Simulation summary

CsMnAs (P4/nmm) | HSE06 hybrid DFT | maximum spin magnetic moment on a single atom: 4.098 μ_B
orthorhombic Sr2GaMnO5F (Pmmm) | r2SCAN meta-GGA (remark: not the ground state) | maximum spin magnetic moment on a single atom: 2.760 μ_B